Calculated properties

Calculations on an ordered monolayer of the phosphonic acid C12H27O3P (R-PO(OH)2 → RPO3H* + ½ H2, R = dodecyl) on adsorbate-free Pt(111) surface with rev-vdW-DF2 (remark: not checked against measurements; a small difference, which magnifies errors; at one density or more, includes a rearrangement of the surface) yield a reaction energy per added molecule (on going from 4.28 to 5.00 per nm², negative if favourable) of -1.7 eV.

Calculations on Zn$_2$SnO$_4$ (P$_{4122}$) with 3.12% of the Zn atoms replaced by Mo (7.7×10²⁰ cm⁻³) (neutral dopants periodically arranged on sites with 6-fold oxygen coordination, undoped lattice constants from r2SCAN, SOC omitted) with LAK on r2SCAN geometries (remark: not checked against measurements) yield a magnetic moment per dopant of 3.02 μB, a magnetic moment on Mo of 2.53 μB and a magnetic moment on Mo's neighbors of 0.14 μB.

Calculations on V_O containing one H in a-SnO$_2$ (sample size 12 (sites that can act as electron traps), Fermi level at E$_C$) with DFT-r2SCAN (remark: a learned potential made the glass; not checked against measurements) yield a share of sites whose stable charge is +1 of 100 %.

Calculations on H$_2$O adsorbate on Al/Cu-terminated θ-phase CuAl$_2$(101) with optB88-vdW//rev-vdW-DF2 (remark: the same calculation in rev-vdW-DF2 missed its lab check) yield an adsorption energy (negative if bound) of -0.54 eV.

Calculations on the carbon interstitial (C_i) in the vicinity of the SiO$_2$–4H-SiC(11$\bar{2}$0) interface (in amorphous SiO$_2$, 4.6 Å from interface 2, coordinated by 1 O and 1 Si in charge state +2 and by 1 O and 2 Si in charge state -2) with HISS (remark: one site in one model; a metastable level in HSE06; includes a wider rearrangement of the stack; the same calculation in HSE06 missed its lab check) yield a transition level above valence band of 4H-SiC (+1/0) of 0.54 eV.

Calculations on an O atom (bonded to 2 Ga and 1 Zn; 3.46 Å from the defect) at interstitial H (charge +1; as a hydroxyl; nearest metals Ga at 2.5 Å, Ga at 2.5 Å, Ga at 3.3 Å, Zn at 3.4 Å and Ga at 3.5 Å) in a-InGaZnO (In:Ga:Zn = 1:3:2) with HSE06 on r2SCAN geometries (remark: such values missed their lab check; a learned potential made the glass) yield a quadrupole coupling C_Q of ¹⁷O of 5.72 MHz.

With PBE0-D3(BJ)//ωB97X-D3(BJ), we obtain for the gas-phase oxidative addition MoHCp(CO)2 + Si2H6 → MoH(SiH3)2Cp(CO)2 (remark: the same calculation in ωB97M-V missed its lab check on activation energies) an activation enthalpy at 298 K (from separated reactants, singlet path) of -46.0 kJ/mol.

With r2SCAN+rVV10, we obtain for the band of the symmetric C-F stretch of CF bonded to C and two F (mixed with the skeletal bend at C bonded to C and two O; C-C stretch of C bonded to C and two O; one mode per cell) at the reacting site after the step OH* + CF3COOH → O2CCF3* + H2O on hydroxylated monoclinic HfO$_2$($\bar{1}$11) slab carrying 2.3 bridging and 2.3 terminal OH groups per square nanometer (A$_{cell}$ = 1.3 nm²) (remark: the product may have lower forms) a mean length of the stretching bonds of 1.340 Å, a Cartesian force constant between the bond's two atoms (along the bond) of 24.9 eV/Å² and a share of the named motion in the band of 31 %.

With DFT-HSE06, we obtain for a Sc vacancy next to In on the Sc site in cubic scandium sesquioxide (in the lowest-energy configuration along its migration path) (remark: a rival form or path lies close; not checked against measurements) a lowest principal value of the elastic dipole (positive if it expands the crystal) (charge -3, Fermi level at the valence band top) of 12.0 eV, a middle principal value of the elastic dipole (positive if it expands the crystal) (charge -3, Fermi level at the valence band top) of 14.0 eV and a highest principal value of the elastic dipole (positive if it expands the crystal) (charge -3, Fermi level at the valence band top) of 20.8 eV.

Calculations on [La(C$_5$H$_7$O$_2$)(H$_2$O)$_7$]²⁺ = [La(C$_5$H$_7$O$_2$)(OH)(H$_2$O)$_4$]⁺ + 2 H$_2$O + H⁺ (aqueous) (ligand, in any protonation state: acetylacetonate) with ωB97M-V/SMD//B3LYP-D4 with no outer waters and a literature proton hydration energy (remark: this method missed its lab check; the method's mean absolute error on like measurements is 4.1 log units) yield a pKa at 25 °C of 11.5 and a standard Gibbs energy of reaction at 25 °C of 65.8 kJ/mol.

Calculations on a free-standing (001) slab of polar orthorhombic (Pca21) Hf$_{0.5}$Zr$_{0.5}$O$_2$ with 6 cation layers (polarization along c, alternating Hf and Zr planes, 1×2 surface cell, 2 × (OH⁻ on +P, H⁺ on −P), 2 Nd on Hf sites and 1 O vacancy per 53 Å² cell, dopants mid-film) with PBEsol on r2SCAN+rVV10 geometries (remark: not checked against measurements; the doped film is only metastable; includes a rearrangement of a face) yield a solution energy (taking up hexagonal Nd2O3 and giving off monoclinic HfO2) of -0.069 eV per Nd.

With DFT-r2SCAN, we obtain for an O atom (bonded to 2 Ga and 1 Zn; 2.55 Å from the defect) at an O vacancy with one H 2.9 Å away (charge -1; as H on metal; the missing O was bonded to 1 In, 1 Ga and 2 Zn; the metals nearest to the vacant site are Ga at 1.7 Å, In at 1.9 Å, Zn at 2.2 Å, Zn at 2.3 Å and In at 3.6 Å) in a-InGaZnO (In:Ga:Zn = 3:2:1) (remark: such values missed their lab check; a learned potential made the glass; it may ionize in a larger cell; metals trap two of the electrons, and in HSE06 such forms are almost never as stable as charge +1) a quadrupole coupling C_Q of ¹⁷O of 5.74 MHz and a field-gradient asymmetry η of 0.35.

Calculations on the surface reaction HCOOH_ads → COOH_ads + H_ads on Mo(110) with 7.1 × 10¹⁴ cm⁻² of preadsorbed CO (lateral cell area: 1.12 nm²) with harmonic transition-state theory on rev-vdW-DF2 (remark: this method missed its lab check on clean surfaces' barriers; the barrier may be too high, as the path starts above the reactants' lowest state; any barrier to entering the layer is left out) yield a log10 of the reaction probability per collision from the gas (300 °C, if the layer doesn't block it) of 0.0.

Calculations on a Co interstitial defect next to a substitutional Sn impurity in diamond cubic elemental silicon (charge +1, spin 1, about C2v symmetry, nucleus: Co with 9 Si at 2.40 to 2.77 Å and 1 Sn at 2.85 Å, part of the defect and with the most spin) with DD-PBE0 on HSE06 geometries yield a net spin on the atom (in its Voronoi cell) of 1.601 electrons.

With RPBE, we obtain for diffusive transport of oxygen along the Σ5[001](310) symmetric tilt GB in tantalum (bcc) (remark: the same calculation in r2SCAN missed its lab check) an energy of the substitutional O above the most stable state of O there of 0.69 eV and an energy of the interstitial O above the most stable state of O there of 0.00 eV.

Calculations on the formation of Ni(SiH$_2$Cl)Cl$_3$ from NiCl$_2$ and SiH$_2$Cl$_2$ by gas-phase oxidative addition with ωB97M-V on a saddle from the learned potential OrbMol-v2 (remark: not checked against measurements; DFT didn't confirm this saddle) yield a transition-state electronic energy relative to the separated reactants (triplet path) of 208.3 kJ/mol and a transition-state electronic energy relative to the separated reactants (quintet path) of 447.5 kJ/mol.

With DD-r2SCAN, we obtain for Mg on In's site next to Mg on In's site in bixbyite In2O3 (Ia-3) (in its lowest form at each charge) (remark: the pair may not be bound; not checked against measurements) a lowest principal value of the elastic dipole (positive if it expands the crystal) (charge -2, Fermi level at the valence band top) of -8.0 eV, a middle principal value of the elastic dipole (positive if it expands the crystal) (charge -2, Fermi level at the valence band top) of -7.0 eV and a highest principal value of the elastic dipole (positive if it expands the crystal) (charge -2, Fermi level at the valence band top) of -6.6 eV.

Calculations on polar orthorhombic (Pca21) HfO2 with Sc on 6.25% of the cation sites and P on 6.25% of the cation sites (stress-free, one quasi-random Hf28Sc2P2O64 cell, single domain, axis 1 the long one and 3 along the polarization as counted from fluorite) with r2SCAN+rVV10 (remark: not checked against measurements) yield a piezoelectric constant d33,f of a clamped film (along c) of -3.87 pm/V.

With LAK on r2SCAN geometries, we obtain for an O vacancy (charge +1) in a-InGaZnO (In:Ga:Zn = 1:1:4) (remark: not checked against measurements; a learned potential made the glass; such forms are almost never the stable ones; some sites may ionize in a larger cell) a standard deviation of the whole ESR pattern from In, Ga and H hyperfine splittings (mean over 22 sites) of 71.1 mT, a standard deviation of the whole ESR pattern from In, Ga and H hyperfine splittings (lowest of 22 sites) of 2.6 mT, a standard deviation of the whole ESR pattern from In, Ga and H hyperfine splittings (highest of 22 sites) of 412.3 mT and a scatter (1σ) of the standard deviation of the whole ESR pattern from In, Ga and H hyperfine splittings (over 22 sites) of 94.3 mT.

Calculations on Al(CH$_2$CHCH$_2$)(CH$_3$)* → Al(CH$_2$CHCH$_2$)* + CH$_3$* on Al-terminated Ni$_2$Al$_3$(10$\bar{1}$1) with rev-vdW-DF2 (remark: this method puts whole depositions too far uphill) yield a reaction energy (each species adsorbed separately) of -0.20 eV.

With DFT-HSE06, we obtain for Sb on the Ga site in beta-gallium sesquioxide (Ga site surrounded by 6 O atoms averaging 2.00 Å away, m$_{tot}$(q = +2) = 0 μB, m$_{tot}$(q = +1) = 1 μB) (remark: one charge is never the lowest (negative U); from an extrapolated curve; such barriers missed their lab check, and real ones can be far lower) a classical capture barrier from the configuration-coordinate curves (electron capture at charge +2) of 0.08 eV and a Marcus capture barrier (electron capture at charge +2) of 0.11 eV.

With HISS, we obtain for Mn on the Y site in cubic yttrium sesquioxide (Y site surrounded by 6 O atoms averaging 2.28 Å away, m$_{tot}$(q = +2) = 4 μB, m$_{tot}$(q = +1) = 3 μB) (remark: the same atoms are lower as another defect; such values missed their lab check) an emission width at 0 K (electron capture at charge +2) of 0.57 eV.

Calculations on interstitial H near the interface of Al2O3 on Ge(001) (0.0 Å into the amorphous Al2O3 from interface 2, the lower (001) face of Ge against Al2O3, bonded to 1 O at charge +1, bonded to 1 Ge at charge -1) with TASK (remark: one site in one model; shallow levels aren't counted; its depth differs with its charge) yield a stable charge with the Fermi level at the VBM of Ge of 1 e and a stable charge with the Fermi level at the CBM of Ge of -1 e.

Calculations on a free-standing graphene sheet with one F atom on it and a V$_6$ pore (one missing hexagon) whose 6 edge atoms are replaced by N with r2SCAN+rVV10 (remark: not checked against measurements; roughly relaxed, and needn't be a minimum or a saddle) yield an energy relative to the free atom (held at the neck of the widest channel) of -0.29 eV.

Calculations on interstitial hydrogen near the Si$_3$N$_4$/Si(111) heterointerface (z = 0.8 Å into a-Si$_3$N$_4$ (z = 0 at interface 2), nearest bonded atoms 1 N at q = +1 and 1 Si at q = -1) with DFT-HSE06 (remark: one site in one model; the H stays a proton, with its electrons on the stack's own atoms; this method missed its lab check) yield a transition level above valence band of Si (+1/0) of 0.57 eV, a transition level below conduction band of Si (+1/0) of 0.55 eV, a transition level above valence band of amorphous Si3N4 (+1/0) of 1.89 eV, a transition level below conduction band of amorphous Si3N4 (+1/0) of 2.56 eV, a transition level above valence band of Si (0/-1) of 0.85 eV and a transition level below conduction band of Si (0/-1) of 0.28 eV.

Calculations on the recoil ejection of Cl from the surface of initially bare TiN(111), ending in Ti, then modified (N replaced by 3 Cl: 1.1 per nm²) (kick along the outward normal to the Cl atom, which has 3 Cl-Ti bonds to the surface and is outermost, 0.93 nm² cell at 0 K) with r2SCAN molecular dynamics (remark: not checked against measurements) yield a threshold recoil energy of 5.23 eV and a ratio of the threshold recoil energy to the frozen-atom removal energy of 1.04.

Calculations on an ordered monolayer of the carboxylic acid C12H24O2 (R-COOH → RCOO* + ½ H2, R = undecyl) on bare Ni(111) with r2SCAN+rVV10 on rev-vdW-DF2 geometries (remark: not checked against measurements; a small difference, which magnifies errors) yield a reaction energy per added molecule (on going from 3.85 to 4.81 per nm², negative if favourable) of -2.1 eV and a reaction energy per added molecule (on going from 4.81 to 5.50 per nm², negative if favourable) of -1.8 eV.

Calculations on BP (F-43m) with 3.12% of the P atoms replaced by Ge (1.3×10²¹ cm⁻³) (neutral dopants in a periodic supercell, undoped r2SCAN lattice parameters, without SOC) with DFT-r2SCAN (remark: not checked against measurements) yield a Fermi level below the valence band edge (undoped host with as many holes in rigid bands) of 0.357 eV and a density of states at the Fermi level (undoped host with as many holes in rigid bands) of 5.9e+21 per eV per cm³.

With DFT-r2SCAN, we obtain for an O atom (bonded to 2 Ga and 1 Zn at 1.82 to 1.95 Å) in amorphous Ga-Zn mixed oxide with a molar Ga-to-Zn ratio of 1:2 (quenched sample no. 6, free of defects) (remark: such values missed their lab check; a learned potential made the glass) a quadrupole coupling C_Q of ¹⁷O of 4.87 MHz and a field-gradient asymmetry η of 0.79.

With DD-RSH-CAM, we obtain for interstitial Cr in Dy2O3 (Ia-3) (remark: a lower state may be missing; a further charge may be stable; this method missed its lab check) a highest stable charge of 4 e and a lowest stable charge of 0.00 e.

With LAK on r2SCAN geometries, we obtain for an O atom (bonded to 3 In and 1 Ga; 3.69 Å from the defect) at an O vacancy holding one H (charge -1; as H on metal; the missing O was bonded to 1 In and 2 Ga; nearest metals In at 1.5 Å, Ga at 2.1 Å, Ga at 2.1 Å, In at 3.2 Å and Ga at 3.4 Å) in amorphous In-Ga mixed oxide with a molar In-to-Ga ratio of 2:1 (remark: such values missed their lab check; a learned potential made the glass; the structure isn't a minimum in HSE06; it may ionize in a larger cell; metals trap two of the electrons, and in HSE06 such forms are almost never as stable as charge +1) a quadrupole coupling C_Q of ¹⁷O of 2.47 MHz.

With ωB97M-V/SMD//B3LYP-D4 with no outer waters, we obtain for [Sn(HPO$_4$)(OH)$_3$(H$_2$O)$_2$]- in aqueous media (octahedral, singlet, ligand bound by 1 phosphoryl O, protonated at phosphoryl O; ligand, in any protonation state: phosphate) an intrinsic atomic orbital charge on Sn of 1.96 e, an intrinsic atomic orbital charge on the HPO4 ligand of -1.42 e, a mean intrinsic atomic orbital charge per hydroxide ligand of -0.58 e, a mean intrinsic atomic orbital charge per water ligand of 0.10 e and an intrinsic atomic orbital charge on the most positive H of 0.432 e.